Calculated properties

| Crystal | Case | Method | Remark | Electrons lost by Tl according to Bader charge analysis [e] | net magnetic moment (spin) [Bohr magnetons] |
|---|---|---|---|---|---|
| Tl_i in CDO (SiCOH), CH3/Si = 2/3 | charge state +1, ground-state site in each structural model, averaged over models | r2SCAN meta-GGA | the glass is a bond-switching model | 0.87 | 0 |